First-principles data

SnAu2Mg4 (space group R-3m), neutral tin vacancy defect, 28-atom supercell by DFT (PBEsol) → density of electronic states g(E) within roughly 0.4 eV on either side of the Fermi level 0.357 states/eV per atom
NiW2B2 (space group Immm) by hybrid DFT (HSE06) → computed energy gap 0.00 eV